DD-r2SCANH with spin-orbit coupling predicts that CdGaAsS (space group Pmn2_1) has a theoretical band gap of 1.7 eV.

r2SCAN meta-GGA predicts that Na4Sn (space group R-3m) has a theoretical band gap of 0.0 eV.